Compound	Symmetry	Functional	Density of electronic states at ε$_F$ [per eV per atom]
Ni$_3$Fe$_2$V(PO$_4$)$_6$	R3, #146	r²SCAN+U	0.18
Zr$_2$NiPdAu$_2$In$_2$	P$\bar{4}$m2, #115	r²SCAN	0.44
Sr$_2$Pd$_6$P	C2/m, #12	r²SCAN	0.46
La$_3$ZnGa$_2$	P4/mmm, #123	r²SCAN	0.76